{"formula": "Ag2ZnSnS3Te", "sg": "No. 1", "xc": "r2SCAN50", "calculated maximum gap around the Fermi energy [eV]": 3.456, "calculated E_gap (HOMO-LUMO) [eV]": 3.456}